First-principles data

## MgIn2Ga2 (space group P4/mbm)
DFT (r2SCAN) results
energy of formation: 0.01 eV/atom

## AuNb4SiC2 (space group P-6m2, hexagonal)
DFT (r2SCAN) results
energy of formation: -0.56 eV/atom